Calculated properties

Crystal	Space group	Theory	Result
CuKP$_2$Se$_5$	P2$_1$/c, No. 14	r2SCAN+rVV10	electrons per atom (filled shells, K 3p) 6.0; band centre from the valence band top (filled shells, K 3p) -13.67 eV; electrons per atom (filled shells, Cu 3d) 9.8; band centre from the valence band top (filled shells, Cu 3d) -1.51 eV; electrons per atom (filled shells, P 3p) 3.0; electrons per atom (filled shells, Se 4p) 4.5
intermetallic CaLaCu$_4$	Immm, No. 71	r²SCAN	interband ε2 (3 eV) 9.5; interband ε2 (5 eV) 4.4
C14H12FeN2O6	C2/c	r2SCAN+rVV10	magnetic moment 0.0 μB/atom
Sc$_2$AsS	R-3m, No. 166	r²SCAN	resistivity times mean free path along worst axis 15.5 ×10⁻¹⁶ Ω m²
intermetallic Hf$_2$Pt$_2$Au	P4/mbm, No. 127	r²SCAN	absorption of a small sphere in water (400 to 700 nm) 17 μm²/μm³; absorption of a small sphere in water (700 to 1350 nm) 6.3 μm²/μm³
indium zirconium selenide In$_2$ZrSe$_3$	P2$_1$/m, No. 11	r2SCAN+rVV10 shifted to the HSE06 gap	refractive index at 589 nm (at 38° from c) 4.13; refractive index at 589 nm (along b) 4.51; refractive index at 589 nm (at 28° from a) 4.20
Zn$_3$AuPtRhZr$_3$	P-6, No. 174	r²SCAN	mean Bader charge (Zr) 1.68 e; mean Bader charge (Rh) -1.73 e; mean Bader charge (Pt) -1.87 e; mean Bader charge (Au) -1.31 e; mean Bader charge (Zn) -0.04 e
LaGeBO$_5$ stillwellite	P3$_1$, No. 144	r²SCAN	quadrupole coupling size (Ge) 48.9 MHz; highest NQR line (Ge) 7.59 MHz; field gradient Vzz (B) 0.50 ×10²¹ V/m²; field gradient's asymmetry (B) 0.86; quadrupole coupling size (B) 0.493 MHz; highest NQR line (B) 0.276 MHz
Sr3Cu2Cd2As4	P-3m1	r²SCAN	electrons per atom (filled shells, Cu 3d) 9.8; band centre from the valence band top (filled shells, Cu 3d) -3.01 eV; electrons per atom (filled shells, Cd 4d) 10; band centre from the valence band top (filled shells, Cd 4d) -9.47 eV; electrons per atom (filled shells, As 4s) 1.8; band centre from the valence band top (filled shells, As 4s) -11.14 eV
zirconium iron boride ZrFe$_5$B$_2$	Immm, No. 71	r²SCAN	resistivity times mean free path along worst axis 19.4 ×10⁻¹⁶ Ω m²; spin polarisation of current 17 %
intermetallic Mg$_6$Ga$_5$Sn	Cmmm, No. 65	r²SCAN	absorption of a small sphere in water (400 to 700 nm) 8.7 μm²/μm³; absorption of a small sphere in water (700 to 1350 nm) 2.7 μm²/μm³
ternary skutterudite Ge3Ir2Se3	R-3	r²SCAN	volume 20 Å³/atom